First-principles data

With DFT (r2SCAN), we obtain for the protactinium vanadium oxide PaVO₅ (Pbcm, No. 57) a magnetic moment per atom of 0.00 μB per atom.